Computed values

* Mn6GaSn2Si3 in Cmmm: MACE-MPA-0 (machine-learned potential) (remark: doubtful: the cell and its end members may not have kept one structure) energy of mixing from Mn2GaSi and Mn2SnSi in the P4/mmm structure 4.371 meV/atom